First-principles data

When an O atom (bonded to 3 In and 1 Zn at 2.05 to 2.61 Å) in a-InGaZnO4 at a low density of 4.75 g/cm³ (defect-free quenched configuration #8) is calculated with r2SCAN with semicore states (remark: such values missed their lab check; a learned potential made the glass), the nuclear quadrupole coupling constant C_Q of ¹⁷O is -2.78 MHz.
When an O atom (bonded to 2 Ga and 1 Zn at 1.83 to 2.02 Å) (the higher in coupling of 2 such) in In-Ga-Zn oxide (amorphous, 1:3:2 metal atomic ratio) (defect-free quenched configuration #5) is calculated with LAK on r2SCAN geometries (remark: such values missed their lab check; a learned potential made the glass), the nuclear quadrupole coupling constant C_Q of ¹⁷O is 5.67 MHz.